Simulation summary

- chalcopyrite MgGeAs2: an optimally tuned hybrid (PBE-based, with a spin-orbit correction) calculated difference between the minimum direct gap and the fundamental gap with the optimally tuned hybrid functional 0.00 eV
- monoclinic BaBe(PO4)F (Cc, No. 9): an optimally tuned hybrid (PBE-based, with a spin-orbit correction) calculated difference between the minimum direct gap and the fundamental gap with the optimally tuned hybrid functional 0.25 eV